{"compound": "low-density amorphous InGaZnO4 (4.75 g/cm³)", "system": "metal with a share of the trapped electrons at interstitial H (charge -1; with two electrons trapped on metals)", "method": "LAK ΔSCF on r2SCAN geometries", "remark": "not checked against measurements; a learned potential made the glass; without the cell's charged background, about 0.2 eV higher per unit of positive charge; some sites may ionize in a larger cell; some sites include a lasting rearrangement of the glass; most sites are probably less stable than at charge +1", "In 3d ⟨ΔE_b⟩ over 32 In sites (zero at the mean In binding energy of the film without defects) [eV]": -0.55, "minimum In 3d core-level binding-energy shift over 32 In sites (relative to the In mean in the defect-free film) [eV]": -1.47, "In 3d core-level shift (CLS) from the mean In 3d BE of the defect-free film, maximum across the 32 sites that are In [eV]": 0.08, "In 3d core-level shift (CLS) averaged over the 6 sites with 2 O as bonded neighbours and referenced to the mean In binding energy in the defect-free film [eV]": -0.45, "In 3d core-level shift (CLS) averaged over the 17 sites with 3 O as bonded neighbours and referenced to the mean In binding energy in the defect-free film [eV]": -0.53, "In 3d core-level shift (CLS) averaged over the 6 sites with 4 O as bonded neighbours and referenced to the mean In binding energy in the defect-free film [eV]": -0.65}